Computed values

At the r²SCAN+rVV10 level, trigonal Mn₂PtTe₆ (P3̄1m, No. 162) (remark: metallic, and in good metals electrons carry most of the heat) shows a K/G of 2.08, a longitudinal elastic wave velocity (v_l) of 2.87 km s⁻¹, a shear wave velocity of 1.55 km s⁻¹, a mean sound velocity v_m of 1.73 km s⁻¹, a Debye temperature θ_D of 174 K and a minimum phonon thermal conductivity of 0.38 W/m·K.

According to DFT (r2SCAN), orthorhombic La₂Al₃Ge₄ (Cmce, No. 64) (remark: metallic, and in good metals electrons carry most of the heat) has a K/G of 1.80, a longitudinal elastic wave velocity (v_l) of 4.70 km s⁻¹, a shear wave velocity of 2.66 km s⁻¹, a mean sound velocity v_m of 2.95 km s⁻¹, a Debye temperature θ_D of 320 K and a minimum phonon thermal conductivity of 0.74 W/m·K.